Compound, Symmetry, Method, States at the Fermi level [per eV per atom]
Ti2Rh5Au, Pbam, r²SCAN, 0.65